DFT results

When a surface Sn atom (bonded to 5 O, and to Cl of the adsorbate; 1.3 Å below the adsorbate-free surface's top heavy atom; one of 2 alike) beside the adsorbed product of the step MoO2Cl2 → MoO2Cl* + Cl* on clean rutile SnO2(110) (surface concentration Γ = 0.78 nm⁻²) is calculated with HSE06 ΔSCF on r2SCAN+rVV10 geometries (remark: its lab check passed, but had no case like this; its calibration, in a metal, may not carry over; the product may have lower forms), the Sn 3d5/2 XPS peak position on a binding-energy scale zeroed at the adsorbate-free surface's vacuum level and calibrated with one measured line is 493.40 eV.
When a Sn atom (in C6H18N3Sn; bonded to 3 N, and to 2 Ru of the surface) of reacted Sn(NMe2)4 (split into C6H18N3Sn (on Ru) and C2H6N (on Ru)) on Ru(0001), with a quarter layer of O in hcp hollows (2×2) (coverage 0.99 per nm²) is calculated with PBEsol ΔSCF on r2SCAN+rVV10 geometries (remark: its lab check passed, but had no case like this; its calibration, in a metal, may not carry over; other products may be lower), the Sn 3d5/2 core-level binding energy relative to E_F (calibrated against one experimental peak) is 485.45 eV.